formula	system	method	result
BF$_2$CH$_3$ + HF → BF$_3$ + CH$_4$ (gas-phase protonolysis)	-	ωB97X-D3(BJ)	B-C distance (reacting bond in the first reactant) 1.56 Å; B-C Mayer bond order (reacting bond in the first reactant) 1.19; Hirshfeld charge on the B in the first reactant 0.34 e; H-F distance (reacting bond in the second reactant) 0.93 Å; H-F Mayer bond order (reacting bond in the second reactant) 0.97
an intermediate of the gas-phase ligand exchange AlH(C2H5)2 + BH3 → AlH2(C2H5) + BH2CH2CH3	singlet, with both the old and the new bonds	ωB97X-D3(BJ)	B-C distance (bond that the reaction forms) 1.69 Å; B-C Mayer bond order (bond that the reaction forms) 0.78
the transition state of the gas-phase ligand exchange Al(CH3)2Cl + BBr3 → Al(CH3)BrCl + BBr2CH3	singlet path	ωB97X-D3(BJ)	B-C distance (forming bond) 2.47 Å; B-C Mayer bond order (forming bond) 0.24